compound & space group & system & theory & remark & EA [eV] \\
\hline
HfFr$_{4}$Te$_{4}$(1 1 0) slab & I$\bar{4}$2m, no. 121 & film 21.9 angstroms in thickness & r2SCAN & - & 1.58 \\
CuAgCs$_{2}$Br$_{6}$(1 0 0) slab & I4/mmm, no. 139 & film 14.8 angstroms in thickness & SOGGA & - & 5.54 \\
Mo2S3Se & Pmc21 & sheet, 4 layers & N12-SX & doubtful & 5.31 \\
Cd$_{2}$MgSe$_{3}$(0 1 0) slab & Imm2, no. 44 & film 19.2 angstroms in thickness & HSEsol & - & 4.33 \\
MgBaS$_{2}$ & - & (001)-oriented film, ~9 Å thick, indexed on the ordered crystal's axes, outermost Ba replaced by Sr & HSE06 & - & 1.82 \\
Ag$_{2}$SrGeS$_{4}$(0 0 1) slab & I222, no. 23 & film 11.4 angstroms in thickness & r²SCAN+SOC & - & 3.72 \\
Ga$_{3}$P$_{2}$As(0 1 0) slab & Cc, no. 9 & film 17.5 angstroms in thickness & PBEsol & - & 4.24 \\
HgS(1 0 0) slab & P4$_{2}$/mnm, no. 136 & film 14.3 angstroms in thickness & LDA & - & 5.48 \\